orthorhombic nickel silicide Ni$_2$Si [Pnma, orthorhombic], Os$_\text{i}$
functional: optB86b-vdW on r2SCAN geometries
remark: not checked against measurements; it pushes an atom of Ni off its site
solution energy (against bulk Os): 3.58 eV

tetragonal (P42/nmc) ZrO2 with Sr on 6.25% of the cation sites and W on 6.25% of the cation sites, stress-free, one quasi-random Zr28Sr2W2O64 cell
functional: DFT-HSE06
remark: not checked against measurements; the tetragonal cell is distorted, and is tetragonal only on average
shortest edge of the pseudocubic cell: 5.111 Å
middle edge of the pseudocubic cell: 5.112 Å
longest edge of the pseudocubic cell: 5.312 Å

α-cristobalite SiO$_2$(101) with a single-silanol density of 4.9 nm⁻², reaction O-Zr(NMe2)3* + N2H4 → O-Zr(NMe2)2(NHNH2)* + HNMe2 (co-reactant's ligand exchange; following O-H* + Zr(NMe2)4 → O-Zr(NMe2)3* + HNMe2; the grafted Zr is bonded to one O and one OH of the surface), simulation box cross-sectional area: 1.63 nm2
functional: transition-state theory on rev-vdW-DF2//r2SCAN+rVV10
remark: r2SCAN+rVV10 missed its lab check on barriers; a barrierless path may exist; the starting surface has a lower form
log10 of the rate constant of crossing the barrier in s⁻¹ (from the adsorbed state, 100 °C): 6.0
log10 of the rate constant of crossing the barrier in s⁻¹ (from the adsorbed state, 200 °C): 7.5
log10 of the rate constant of crossing the barrier in s⁻¹ (from the adsorbed state, 300 °C): 8.5
log10 of the rate constant of crossing the barrier in s⁻¹ (from the adsorbed state, 400 °C): 9.2

amorphous In-Zn oxide (In:Zn = 1:3), Zn atom (with a share of the trapped electrons; neighbours O at 1.94, 2.02 and 2.04 Å; nearest metal Zn at 2.69 Å; 1.44 Å from the defect) at an O vacancy with one H 3.0 Å away (charge -1; as H on metal; the missing O was bonded to 1 In and 3 Zn; the metals nearest to the vacant site are Zn at 1.4 Å, Zn at 1.5 Å, In at 2.1 Å, Zn at 2.5 Å and Zn at 3.2 Å)
functional: DFT-r2SCAN
remark: not checked against measurements; a learned potential made the glass; it may ionize in a larger cell; metals trap two of the electrons, and in HSE06 such forms are almost never as stable as charge +1; without the cell's charged background, about 0.2 eV higher per unit of positive charge; with the core hole its sign may differ
initial-state Zn 1s binding-energy shift (relative to its element's mean in the defect-free film): 0.64 eV
initial-state Zn 1s binding-energy shift (relative to the same atom without the defect): 0.68 eV